Computed values

Task: estimate the r2SCAN on HSE06 geometries result for Pb incorporated on the Zn sublattice (PbZn) in wurtzite OZn (P6₃mc, hexagonal) (charge +1, spin 1/2, about C3v symmetry, nucleus: Pb with 4 O at 2.17 to 2.19 Å, part of the defect and with the most spin) (remark: the isotropic part lacks core polarization).
Answer: isotropic ²⁰⁷Pb hyperfine coupling a 24170 MHz and b for ²⁰⁷Pb (A∥ = a + 2b) 1.49 MHz

Q: What does r2SCAN on HSE06 geometries give for Pb on Mg's site in MgO (Fm-3m) (charge +1, spin 1/2, about Oh symmetry, nucleus: Pb with 6 O at 2.24 Å, part of the defect and with the most spin) (remark: the isotropic part lacks core polarization)?
A: The isotropic ²⁰⁷Pb hyperfine coupling a is 41213 MHz and the b for ²⁰⁷Pb (A∥ = a + 2b) is 0.00 MHz.